Computed values

DFT-r2SCAN run on KFeFCl2 in P4/mmm, O substituting for F, 1 in 6 finished: ΔE_sub = 1.56 eV
DFT-HSE06 run on rhombohedral TlScK2I6 in R3, no. 146, Te replacing I (site 2 of 2), 1 of 24 replaced finished: ΔE_sub = 1.98 eV
DFT-HSE06 run on tetragonal ordered Ga0.25Al0.75As0.5Sb0.5 in P-4m2, no. 115, Sn replacing Ga, 1 of 4 replaced finished: ΔE_sub = 1.60 eV
DFT-r2SCAN run on rhombohedral Zn3SrSb3 in R-3, no. 148, Ga replacing Sb, 1 of 12 replaced finished: ΔE_sub = 0.75 eV
DFT-HSE06 run on rhombohedral AlV3Nb2 in R-3m, no. 166, Mo replacing vanadium, 1 of 12 replaced finished: ΔE_sub = -0.24 eV
DFT (LDA) run on rhombohedral CoMn3V2Si2 in R3m, no. 160, Pt replacing Co, 1 of 4 replaced (remark: doubtful: it includes the strain energy of another functional's geometry) finished: ΔE_sub = 0.57 eV
DFT-PBEsol run on GaAlPSb in P-4m2, Si substituting for P (next to 4 Al), 1 in 8 finished: ΔE_sub = 1.70 eV
DFT-PBEsol run on tetragonal CuAg6 in I4/mmm, no. 139, Au replacing Ag (site 1 of 3), 1 of 30 replaced finished: ΔE_sub = -0.18 eV
DFT-HSE06 run on MnFe2Si in Fm-3m, As substituting for Fe, 1 in 16 (remark: doubtful: it includes the strain energy of another functional's geometry) finished: ΔE_sub = -1.67 eV
DFT (LDA) run on Fe3Al2Si3 in P-1, Pd substituting for Al (13-fold site), 1 in 8 (remark: doubtful: it includes the strain energy of another functional's geometry) finished: ΔE_sub = 1.32 eV
DFT-r2SCAN run on hexagonal Ti5Si3, Hf replacing Ti (8-fold site), 1 of 30 replaced finished: ΔE_sub = 0.69 eV
DFT-PBEsol run on cubic perovskite SrSiO3, Ni replacing Si, 1 of 8 replaced finished: ΔE_sub = 6.99 eV
DFT-HSE06 run on YSc2InN in P2/m, W substituting for Sc, 1 in 12 (remark: doubtful: it includes the strain energy of another functional's geometry) finished: ΔE_sub = 2.96 eV
optB86b-vdW run on Cd6S5Se in R3, In substituting for Cd (site 1 of 4), 1 in 12 (remark: doubtful: it includes the strain energy of another functional's geometry) finished: ΔE_sub = 0.88 eV
DFT-HSE06 run on orthorhombic Sc5As2Se2 in Cmce, no. 64, vanadium replacing Sc (next to 4 As and 2 Se), 1 of 20 replaced finished: ΔE_sub = 1.00 eV
r2SCAN+SOC run on Heusler SnPd2Sc in Fm-3m, no. 225, Ti replacing Sc, 1 of 8 replaced finished: ΔE_sub = 1.03 eV